DFT results

According to PBEsol, α-cristobalite-like CO2 ((001) in-plane biaxial strain of -2.4%) has a lattice constant a of 3.932 Å, a lattice constant c of 5.677 Å, a density of 3.330 g/cm³, a mean distance to the nearest neighbour of 1.377 Å, a shortest distance from O to its first shell of neighbours of 1.377 Å and a longest distance from O to its first shell of neighbours of 1.402 Å. Experimentally, unstrained CO2 (cubic, Pa-3) has a density of 1.56 g/cm³ (194 K). According to PBE, CrMo2W3N6 (space group C2/m) ((001) in-plane biaxial strain of -1.2%) has a lattice constant a of 12.17 Å, a lattice constant b of 2.829 Å, a lattice constant c of 7.527 Å, a density of 12.39 g/cm³, a mean distance to the nearest neighbour of 2.124 Å and a shortest distance from N to its first shell of neighbours of 2.085 Å. According to PBE+U, Ba2EuSm4O9 (space group R3) has a lattice constant a of 6.187 Å and a lattice constant c of 26.19 Å. According to PBEsol, PdMnF4 (space group Cmmm) (spin-unpolarized) has a lattice constant a of 7.411 Å, a lattice constant b of 7.800 Å, a lattice constant c of 2.650 Å, a density of 5.146 g/cm³ and a mean distance to the nearest neighbour of 1.930 Å. According to PBE, SnSi6C7 (space group I-4m2) ((001) in-plane biaxial strain of +1%) has a lattice constant a of 3.193 Å, a lattice constant c of 31.25 Å, a density of 3.871 g/cm³, a mean distance to the nearest neighbour of 1.932 Å, a shortest distance from C to its first shell of neighbours of 1.901 Å and a longest distance from C to its first shell of neighbours of 2.136 Å. According to PBEsol, InGaPSb (space group R3m) has a lattice constant a of 4.239 Å, a lattice constant c of 20.74 Å, a density of 5.206 g/cm³, a mean distance to the nearest neighbour of 2.476 Å, a shortest distance from Ga to its first shell of neighbours of 2.354 Å and a longest distance from Ga to its first shell of neighbours of 2.617 Å. According to PBEsol, hexagonal Na3Sb (space group P63/mmc) ((11-20) in-plane biaxial strain of -1.2%) has a lattice constant a of 5.264 Å, a lattice constant c of 9.317 Å, a density of 2.809 g/cm³, a mean distance to the nearest neighbour of 3.069 Å, a shortest distance from Na to its first shell of neighbours of 3.038 Å and a longest distance from Na to its first shell of neighbours of 3.447 Å. Experiment gives unstrained Na3Sb (hexagonal, P63/mmc) a density of 2.67 g/cm³ (calculated from crystal structure). Experiment gives unstrained Na3Sb (α, hexagonal, P63/mmc) a = 5.36, c = 9.5 Å. According to PBE, a sheet of Hf2Se3S3 has a lattice constant a of 3.685 Å, a lattice constant b of 5.323 Å, a mean distance to the nearest neighbour of 2.451 Å and a height between the outermost atoms of 6.094 Å.